crystal & symmetry & system & theory & remark & result \\
\hline
Ni₁₇Si & P-6m2 & two widely spaced dopants & PBEsol+DMFT & - & largest persistent d-electron local moment in the paramagnet 0.322 Bohr magnetons; max. instantaneous d moment 1.043 Bohr magnetons \\
CaGa₂Ni₂ & I4/mmm & V_Ni×, 25 atoms per supercell, pure elements as reference & r2SCAN & - & ΔEf 0.8 eV \\
In2AlP3 & C2221 & neutral P-on-Al antisite, 24-atom cell, from the pure elements & PET-OMAD-S (machine-learned potential) & - & ΔEf 2.5 eV \\
Ba₂O₄Sc (100) surface & I4/mmm & 6.2 Å thick film & WC & doubtful: it includes the strain energy of another functional's geometry & specific surface energy 0.9 J/m2 \\
AgCu₂Ni & I4/mmm & V_Cu×, periodic cell with 32 atoms & r²SCAN+rVV10 & - & density of states N(E) averaged over approximately EF ± 0.4 eV 0.684 states/eV per atom \\
PdPtAs4 & P21/c & (001) surface, 9.0 Å film & PET-OMAD-S (machine-learned potential) & - & specific surface energy 1.0 J/m2 \\
Pd₃Te₈ & R-3 & Sn_Pd, 1 in every 9 substituted & OFR2 & - & density of states N(E) averaged over approximately EF ± 0.4 eV 0.560 states/eV per atom \\
A15 V3Pd & Pm-3n & - & vdW-DF3-opt1 & - & density of states N(E) averaged over approximately EF ± 0.4 eV 1.344 states/eV per atom \\
Ge₂K₂O₇Sr₂ & P-3 & - & mBEEF & - & cell volume per atom 18 Å³ per atom \\
MnCo4Ga3 & Pmmm & - & PBEsol+DMFT & - & largest persistent d-electron local moment in the paramagnet 3.446 Bohr magnetons; max. instantaneous d moment 3.625 Bohr magnetons \\
GeMoO₈Y₂ & I-4 & - & LDA & - & calculated largest eigenvalue gap in the neighborhood of the Fermi level 2.367 eV; calculated gap between the highest occupied and lowest unoccupied levels 2.367 eV \\
MgYCu & C2/m & Ag substituting for Mg, 1 in 12 & HSE06 & - & density of states N(E) averaged over approximately EF ± 0.4 eV 0.559 states/eV per atom \\
AgCu₂Ru & P3m1 & - & PET-OMat-S (machine-learned potential) & - & E_form 0.3 eV per atom \\
Au₂Ca₃Ga₇ & C2/m & Ga_Au×, 36 atoms per supercell, pure elements as reference & HSE06 & doubtful: it includes the strain energy of another functional's geometry & ΔEf 0.6 eV \\
CdMg₂S₄Zn & Cm & - & r2SCAN & - & harmonic average of the effective mass of holes over crystal directions 0.610 m_0 \\
Sc2BiSbS4 & C2 & - & r²SCAN-L & - & cell volume per atom 24 Å³ per atom \\
AsFePRuY & C2 & - & MACE-MPA-0 (machine-learned potential) & - & cell volume per atom 16 Å³ per atom \\
WPtNi2 & I-4m2 & (100) surface, 5.5 Å film & PBEsol & - & electron work function 5.1 eV \\
C₅MoTi₄ & R-3m & - & OFR2 & - & density of states N(E) averaged over approximately EF ± 0.4 eV 0.263 states/eV per atom \\
AlCo & P2₁3 & - & HSEsol & - & cell volume per atom 11 Å³ per atom \\
La₂Ni₄P₃ & I-4m2 & - & HSE06 & doubtful: it includes the strain energy of another functional's geometry & E_form -1.1 eV per atom \\
Ni₂YZn₄ & - & slab cut parallel to the (100) plane, thickness ≈ 10 Å, indices referred to the ordered cell, Hg substituted for the outermost Zn & HISS & doubtful & density of states N(E) averaged over approximately EF ± 0.2 eV 0.408 states/eV per atom \\
Se₂Ta & P-6m2 & - & rVV10 & - & density of states N(E) averaged over approximately EF ± 0.4 eV 0.677 states/eV per atom \\
Sc₂Y₃ (001) surface & C2/c & 8.3 Å thick film & HISS & doubtful: it includes the strain energy of another functional's geometry & specific surface energy 1.3 J/m2 \\
Rh₂Y₂Zn & C2/c & - & WC & - & density of states N(E) averaged over approximately EF ± 0.2 eV 0.529 states/eV per atom \\
LaSnO & - & (100) film, about 10 Å thick (on the ordered crystal's own axes), with Lu for the outermost La & PBEsol+U & - & electron work function 3.4 eV \\
MgCd3HgTe5 & Cm & (010) surface, 6.9 Å film & PBEsol & - & VBM depth below vacuum 5.3 eV \\
Ta₅Te₂ & - & Nb_Ta (next to 13 Ta and 1 Te) in a sheet, 1 in every 20 substituted & HSE06 & - & electron work function 3.8 eV \\
TaTiCo4Al10 & C2/m & - & r2SCAN & - & density of states N(E) averaged over approximately EF ± 0.4 eV 0.543 states/eV per atom \\
HgS₃SeZn₃ & Amm2 & - & r2SCAN & - & cell volume per atom 22 Å³ per atom \\
As₂BaIr (001) surface & Cmcm & 6.8 Å thick film & r2SCAN & - & electron work function 3.3 eV \\
Al₃BN₂P₂ & P3m1 & - & PET-MAD-S 1.6 (machine-learned potential) & without LO-TO splitting & top zone-centre optical mode 814 cm-1 \\